Simulation summary

H-covered Si(111), neutral N atom on Si's site, 1.15 nm² cell by r²SCAN+rVV10 (remark: includes a rearrangement of the surface) => mean bond distance from N in the top atomic layer to neighbouring host atoms 2.02 Å, mean N–host bond distance with N in the 2nd atomic layer 1.80 Å, bond length averaged over all bonds from a third-atomic-layer N atom to the host lattice 2.00 Å, average nitrogen–host bond distance in the fourth atomic layer 1.83 Å